Q: What does DFT (LDA) give for Al$_{2}$B$_{4}$N$_{5}$As (P3m1, trigonal)?
A: The density of states N(E) averaged over approximately E$_{F}$ ± 0.4 eV is 0.164 states/eV per atom.

Q: What does r2SCAN+D4 give for Ga$_{3}$Al$_{3}$N$_{5}$P (P3m1, trigonal)?
A: The density of states N(E) averaged over approximately E$_{F}$ ± 0.4 eV is 0.034 states/eV per atom.